Simulation summary

| formula | method | result |
|---|---|---|
| B for Si in plane 4 (site 1, with 4 Si as neighbours) at a contact of amorphous Co0.50Si0.50 on Si, sample 4 | PET-MAD (a learned potential, unrelaxed) | segregation energy from the bulk -0.0568 eV |
| the reaction of two HF with F(HO)2Si-OSiH3 | CCSD(T) at the basis limit | barrier 0.136 eV; reaction energy -0.132 eV |
| Si hopping along Si¹⁺-Ge(for Si²⁺)-O at a Si(110)/SiO2 interface, model D (entry 71: Si-Si 2.49 Å, Si-O-Si 163°) at +2.0% strain | PET-MAD (a learned potential) | formation energy relative to the atom in crystalline Si 2.65 eV; energy change in the hop -0.396 eV |
| a-Ti0.50(Si,Ge)0.50/Si0.5Ge0.5 contact sample 2 with Se incorporated on Ge site 2 (layer 1, neighbouring atoms: 3 Ti, 2 Ge, 1 Si) | PET-MAD (a learned potential, unrelaxed) | segregation energy from the bulk -1.69 eV |